DFT results

| formula | symmetry | system | functional | remark | result |
|---|---|---|---|---|---|
| GaAl3P4 | P-43m, No. 215 | point defect K_Al, an ordered alloy | DD-RSH-CAM | a charge may not be stable | most positive stable charge 3 e |
| ZrSiO4 | I4_1/amd, No. 141 | point defect B_Zr | r2SCAN with HSE06 band edges | a further charge may be stable; this method missed its lab check | most positive stable charge 3 e; lowest stable charge state -1 e |
| BiSbTe3 | P2/m | Ba on Bi's site, an ordered alloy | DD-RSH-CAM | this method missed its lab check | most positive stable charge 0.00 e; lowest stable charge state -1 e |
| zinc blende ZnS | F-43m, No. 216 | vanadium-for-Zn substitution | HSE06 | this method missed its lab check | most positive stable charge 1 e; lowest stable charge state 0.00 e |
| Ge4Se3S | P-1, No. 2 | point defect O_Se, an ordered alloy, on the 2i site with 3 Ge neighbours at a mean 2.56 Å | HSE06 | a charge may not be stable; a further charge may be stable | most positive stable charge 0.00 e; lowest stable charge state -2 e |
| Dy2O3 | Ia-3, No. 206 | point defect Se_O | HSE06 | a further charge may be stable; the carriers may be the host's own; a charge may not be stable | most positive stable charge 6 e |
| InAl3As4 | P-43m, No. 215 | point defect Pb_Al, an ordered alloy | HSE06 | this method missed its lab check | most positive stable charge 1 e; lowest stable charge state -1 e |
| Ga3AlP4 | P-43m | S on P's site, an ordered alloy | DD-RSH-CAM | a further charge may be stable; this method missed its lab check | most positive stable charge 1 e; lowest stable charge state 0.00 e |
| tetragonal PbTiO3 | P4mm, No. 99 | point defect Mn_Ti | HSE06 | this method missed its lab check | most positive stable charge 0.00 e |
| MgZnSe2 | P-4m2, No. 115 | point defect Cl_Se, an ordered alloy | HSE06 | this method missed its lab check | most positive stable charge 1 e; lowest stable charge state 0.00 e |
| InAl7N8 | Cm, No. 8 | point defect Sc_In, an ordered alloy | r2SCAN with HSE06 band edges | a charge may not be stable | most positive stable charge 1 e; lowest stable charge state 0.00 e |
| InAlP2 | P-4m2, No. 115 | point defect Ti_i | HSE06 | a lower state may be missing; this method missed its lab check | most positive stable charge 3 e; lowest stable charge state 0.00 e |
| Ga7AlAs8 | F-43m | P on Ga's site, an ordered alloy, on the 4a site with 4 As neighbours at a mean 2.46 Å | DD-RSH-CAM | - | most positive stable charge 2 e; lowest stable charge state 0.00 e |
| rhombohedral LaAlO3 | R-3c, No. 167 | point defect Be_La | HSE06 | a further charge may be stable; not checked against measurements | most positive stable charge 1 e; lowest stable charge state -1 e |
| stibnite Sb2S3 | - | point defect Zn_i | r2SCAN+rVV10 with HSE06 band edges | a further charge may be stable; a lower state may be missing | most positive stable charge 2 e; lowest stable charge state 0.00 e |
| zinc blende CdTe | F-43m, No. 216 | point defect B_Cd | HSE06 | this method missed its lab check | most positive stable charge 1 e; lowest stable charge state 0.00 e |